Task: estimate the PBE result for the (100) surface of alpha-cristobalite SiO2 (space group P41212) (7.6 Å film).
Answer: ⟨dNN⟩ 1.628 Å, slab thickness d between the centres of the outermost atoms 4.600 Å and closest atom–atom distance 1.622 Å

Q: What does rev-vdW-DF2 give for a sheet of SnZnS2 (space group R3m) (4 layers)?
A: The ⟨dNN⟩ is 2.440 Å, the geometric thickness (center to center of the outermost atoms) is 28.09 Å and the mean interlayer spacing ⟨d⟩ is 7.772 Å.

Q: What does PBE give for the (010) facet of MgMnS2 (magnesium manganese sulfide) (space group Cm) (7.3 Å thick film) (remark: not the ground state)?
A: The ⟨dNN⟩ is 2.405 Å, the slab thickness d between the centres of the outermost atoms is 7.260 Å and the closest atom–atom distance is 2.317 Å.

Task: estimate the PBE result for the (110) facet of Ti2GaAl intermetallic (space group P4/mmm) (8.0 Å thick film).
Answer: ⟨dNN⟩ 2.770 Å, slab thickness d between the centres of the outermost atoms 6.144 Å and closest atom–atom distance 2.735 Å

Q: What does PBEsol give for a two-dimensional (2D) nanosheet of Al4 N3 P1?
A: The ⟨dNN⟩ is 1.867 Å, the geometric thickness (center to center of the outermost atoms) is 0.000 Å, the a-axis lattice constant is 6.618 Å, the mean separation ⟨d⟩ between nitrogen and its 3 closest neighbors is 1.842 Å and the mean separation ⟨d⟩ between phosphorus and its 3 closest neighbors is 2.144 Å.

Q: What does PBEsol give for a thin film exposing the (10-10) face of Sc2GaN3 (scandium gallium nitride) (thickness ≈ 8 Å, indexed as {211} in the underlying cubic cell, Bi substituted for the outermost Sc)?
A: The ⟨dNN⟩ is 2.089 Å, the geometric thickness (center to center of the outermost atoms) is 7.423 Å and the distance from a substituted site to the nearest host atom in the film is 2.191 Å.

Task: estimate the r2SCAN result for the (11-20) facet of LiMoC2 (lithium molybdenum carbide) (space group R-3m) (4.6 Å thick film).
Answer: ⟨dNN⟩ 2.040 Å, slab thickness d between the centres of the outermost atoms 3.292 Å and closest atom–atom distance 1.949 Å

Task: estimate the LDA result for the (11-20) facet of Ag3Ge (silver germanide) (space group P-6m2) (7.2 Å thick film).
Answer: ⟨dNN⟩ 2.717 Å, slab thickness d between the centres of the outermost atoms 5.632 Å and closest atom–atom distance 2.703 Å